rev-vdW-DF2 predicts that RhCp(CO)2 adsorbed on Rh(211) precovered with 7.9 O per nm² (1.78 nm² surface supercell) (remark: the layer rearranges into a higher form than its reference, and a lower one may exist; an adsorbate's ring lies on the surface, and has nearly left its metal) has a longest C–O bond in the adsorbed species of 1.18 Å.
rev-vdW-DF2 predicts that a bilayer of α-In2Se3-type Ga2Te3 (fourfold side up) on α-In2Se3-type Ga2Te3 (fourfold side down) in AbBcA CaBbC stacking (anion positions in capital letters, lowest atomic plane first) (remark: not checked against measurements; rough, as the gap is nearly or fully closed; a layer's own planes slip at some shifts, so it may keep its form only by symmetry; a layer's own planes begin to slip between the stable stackings; sensitive to the choice of valence shells) has a relative stacking energy, referenced to AbBcA BcAaB of 24.32 meV per unit cell.